Calculated properties

## PtScP [Pnma]
r2SCAN results
shear modulus G: 69 GPa
Young's modulus (Y): 179 GPa

## W35C37 [Cm]
r2SCAN results
shear modulus G: 277 GPa
Young's modulus (Y): 672 GPa

## Hf3Ta2W2B6C4 [P-6m2]
r2SCAN results
shear modulus G: 218 GPa
Young's modulus (Y): 526 GPa

## YAlO3 [Ia-3]
r2SCAN results
shear modulus G: 89 GPa
Young's modulus (Y): 227 GPa

## Pt8Ce [I4/mmm]
r2SCAN results
shear modulus G: 57 GPa
Young's modulus (Y): 157 GPa

## Cr5S9 [R-3m]
r2SCAN results
shear modulus G: 33 GPa
Young's modulus (Y): 81 GPa

## Ir13O28 [P2/m]
r2SCAN results
shear modulus G: 82 GPa
Young's modulus (Y): 221 GPa

## ScTe2 [Immm]
r²SCAN+rVV10 results
shear modulus G: 29 GPa
Young's modulus (Y): 74 GPa